{"compound": "ScMn4Si2 (scandium manganese silicide)", "space_group": "P4_2/mnm, No. 136", "method": "r²SCAN", "compression modulus [GPa]": 67}
{"compound": "Be3Bi2P4 (beryllium bismuth phosphide)", "space_group": "P1, No. 1", "method": "r²SCAN+rVV10", "density [g/cm3]": 5.23, "formation energy ΔEcp relative to the most competing phases [meV/atom]": 60, "energy of cohesion [eV per atom]": 3.67, "DOS at EF [per eV per atom]": 0.05}
{"compound": "TlAgCd2Te3 (thallium silver cadmium telluride)", "space_group": "P6_3/mmc, No. 194", "method": "r²SCAN+rVV10", "mean atomic volume [Å³ per atom]": 32.4}
{"compound": "BF5OSi", "space_group": "P2_1/m, No. 11", "method": "r²SCAN+rVV10", "total magnetic moment per atom [μ_B/atom]": 0.00}
{"compound": "FeRu intermetallic", "space_group": "P6_3/mmc, No. 194", "system": "(10-12) face", "method": "r²SCAN", "vacuum work function [eV]": 4.68}
{"compound": "F6SiTl2", "space_group": "Fm-3m, No. 225", "method": "r²SCAN+rVV10", "shear modulus [GPa]": 7, "Young's modulus (Y) [GPa]": 19}
{"compound": "TiTa3C (titanium tantalum carbide)", "space_group": "P2/m, No. 10", "method": "r²SCAN", "calculated E_gap [eV]": 0.00}
{"compound": "ZnCo4Fe6GeO16", "space_group": "Cm", "method": "r²SCAN", "remark": "the magnetic order is undecided", "total magnetic moment per atom [μ_B/atom]": 1.07}